DFT results

formula; space group; functional; shear modulus G [GPa]; Young's modulus E [GPa]
CaNdTe2; P4/nmm; r2SCAN meta-GGA; 28; 72
cubic ScZr3N4; Pm-3m; r2SCAN meta-GGA; 170; 418
tetragonal Mn7GaN; P4mm; r2SCAN meta-GGA; 64; 154
Y5Hf3N8; R-3m; GGA-PBEsol; 156; 376